When the dissociation of adsorbed SiHCl3 into adsorbed SiCl3 and H on CO-precovered Co/Si-terminated CoSi(100) (3.4 CO/nm²) (supercell area of 1.17 nm²) is calculated with optB88-vdW//rev-vdW-DF2 (remark: the same calculation in rev-vdW-DF2 missed its lab check on clean surfaces' barriers; an adsorbed state may be short-lived; an earlier saddle may be higher), the energy barrier for the surface reaction from the adsorbed initial state is 0.61 eV.
We ran optB88-vdW//rev-vdW-DF2 on the elementary step Si2H6* → SiH3SiH2* + H* at the Si/Ti-terminated (0001) surface of Ti5Si3 (remark: the same calculation in rev-vdW-DF2 missed its lab check; the program warned about an electronic state; the barrier may be too low, as DFT didn't follow the whole path; it probably has a faster way to split) and found that its energy barrier for the surface reaction from the adsorbed initial state is 0.29 eV and its ETS relative to the gas-phase reactant is -2.13 eV.
We ran r²SCAN+rVV10//rev-vdW-DF2 on the reaction Rh(acac)(cod)* → Rh(cyclo[CH2CH2CHCHCH2CHCHCH])(acac)* + H* on Rh(211) precovered with 11.2 H per nm² (1.78 nm² cell, acac: acetylacetonate, cod: 1,5-cyclooctadiene) (remark: the same calculation in rev-vdW-DF2 missed its lab check on clean surfaces' barriers; the slab's lower magnetic state isn't used) and found that its energy barrier for the surface reaction from the adsorbed initial state is 1.02 eV.
We ran optB88-vdW//rev-vdW-DF2 on the elementary step CHCCHCHCCH2C* + * → CHCCHCHC* + CH2C* on Ir(100) (remark: the same calculation in rev-vdW-DF2 missed its lab check) and found that its energy barrier for the surface reaction from the adsorbed initial state is 1.11 eV.
When HI(ads) → H(ads) + I(ads) over Mo(110) at 2.9 nm⁻² (CH3)3CN precoverage (supercell area of 1.75 nm²) is calculated with RPBE//rev-vdW-DF2 (remark: the saddle is mainly another motion than the bond's breaking; the reactant is unbound in this method, so this means little), the energy barrier for the surface reaction from the adsorbed initial state is 0.07 eV.
We ran rev-vdW-DF2 on the reaction Ni(CH2CHCH2)(Cp)* → Ni(CH2CHCH2)* + (Cp)* on Ni-terminated δ-Ni2Si(100) (axes b < a < c) precovered with 3.8 Cl per nm² (supercell area of 1.05 nm²) (remark: this method missed its lab check on clean surfaces' barriers; the layer rearranges into a higher form than its reference, and a lower one may exist; close to its periodic image, so may depend on the cell's size; DFT didn't follow the whole path) and found that its energy barrier for the surface reaction from the adsorbed initial state is 0.49 eV, its ETS relative to the gas-phase reactant is -1.84 eV and its transition-state destabilisation relative to the clean surface, both energies referenced to the gas (positive = less stable) is 1.14 eV.
We ran r²SCAN+rVV10//rev-vdW-DF2 on the reaction RuCp2* → Ru(cyclo[CCHCHCHCH])(Cp)* + H* on Al-terminated RuAl(100) precovered with 22.3 Ru per nm² (1.61 nm² cell) (remark: the same calculation in rev-vdW-DF2 missed its lab check on clean surfaces' barriers; may include the slab's own magnetism; an adsorbate's ring lies on the surface, and has nearly left its metal; it may split as it lands; the program warned about an electronic state; the search may have missed a lower arrangement of the layer) and found that its energy barrier for the surface reaction from the adsorbed initial state is 1.04 eV.
When adsorbed H2O → adsorbed OH + adsorbed H on Ru(10-15) bearing 2.4 Me-amd ligands per nm² (1.69 nm² cell, Me-amd: N,N'-dimethylacetamidinate) is calculated with optB88-vdW//rev-vdW-DF2 (remark: the same calculation in rev-vdW-DF2 missed its lab check on clean surfaces' barriers), the energy barrier for the surface reaction from the adsorbed initial state is 0.69 eV and the ETS − E(separately adsorbed products) is 1.33 eV.
When the reaction ZrCpCl3* → Zr(cyclo[CCHCHCHCH])Cl3* + H* on Si-terminated ZrSi2(021) (axes c < a < b) is calculated with r²SCAN+rVV10//rev-vdW-DF2 (remark: the same calculation in rev-vdW-DF2 missed its lab check; the barrier may be too low, as DFT didn't follow the whole path), the energy barrier for the surface reaction from the adsorbed initial state is 1.30 eV and the ETS relative to the gas-phase reactant is -0.24 eV.
We ran RPBE//rev-vdW-DF2 on the reaction Ti(CH3CH(CH3)O)4* → Ti(CH3CH(CH3)O)3(CH3C(CH3)O)* + H* on Si-terminated C54-TiSi2(111) precovered with 4.4 I per nm² (supercell area of 1.82 nm²) (remark: the reactant is unbound in this method, so this means little) and found that its energy barrier for the surface reaction from the adsorbed initial state is 2.38 eV.
We ran rev-vdW-DF2 on the reaction IrCl(CO)3* → IrCl(CO)2* + CO* on Al/Ir-terminated IrAl(110) precovered with 3.9 C2H5 per nm² (supercell area of 1.02 nm²) (remark: this method missed its lab check on clean surfaces' barriers) and found that its energy barrier for the surface reaction from the adsorbed initial state is 0.37 eV and its transition-state destabilisation relative to the clean surface, both energies referenced to the gas (positive = less stable) is 0.40 eV.
When the reaction AlCl3I* → AlCl2I* + Cl* on Al/Cu-terminated η2-CuAl(001) (axes b < c < a) is calculated with rev-vdW-DF2 (remark: this method missed its lab check), the energy barrier for the surface reaction from the adsorbed initial state is 0.00 eV.
We ran optB88-vdW//rev-vdW-DF2 on the reaction Ni(dmap)2* → Ni(dmap)* + dmap* on Ni/Si-terminated NiSi(111) precovered with 2.6 N(CH3)2 per nm² (1.54 nm² cell, dmap: 1-dimethylamino-2-propoxide) (remark: the same calculation in rev-vdW-DF2 missed its lab check on clean surfaces' barriers; the layer rearranges into a higher form than its reference, and a lower one may exist) and found that its energy barrier for the surface reaction from the adsorbed initial state is 0.15 eV.
When the reaction Co(tmeda)Cl2* → Co(CH3N(CH2)CH2CH2N(CH3)CH3)Cl2* + H* on Si-terminated CoSi2(111) precovered with 5.4 CH3 per nm² (1.49 nm² cell, tmeda: tetramethylethylenediamine) is calculated with r²SCAN+rVV10//rev-vdW-DF2 (remark: the same calculation in rev-vdW-DF2 missed its lab check on clean surfaces' barriers; the surface itself rearranges), the energy barrier for the surface reaction from the adsorbed initial state is 1.24 eV and the transition-state destabilisation relative to the clean surface, both energies referenced to the gas (positive = less stable) is 0.45 eV.
When SiF4* → SiF3* + F* on Si-terminated PtSi(011) (b < a < c) with 10.1 Si nm⁻² preadsorbed (supercell area of 1.58 nm²) is calculated with optB88-vdW//rev-vdW-DF2 (remark: the same calculation in rev-vdW-DF2 missed its lab check on clean surfaces' barriers), the energy barrier for the surface reaction from the adsorbed initial state is 0.81 eV, the ETS − E(separately adsorbed products) is 1.52 eV and the ETS relative to the gas-phase reactant is 0.48 eV.
When the reaction RhCl(CO)2* → Rh(CO)2* + Cl* on Al/Rh-terminated RhAl(110) precovered with 11.9 H per nm² (1.01 nm² cell) is calculated with RPBE//rev-vdW-DF2 (remark: the barrier may be too high, as the path starts above the reactants' lowest state; the saddle has no imaginary mode on a rigid slab), the energy barrier for the surface reaction from the adsorbed initial state is 0.50 eV and the ETS relative to the gas-phase reactant is -1.16 eV.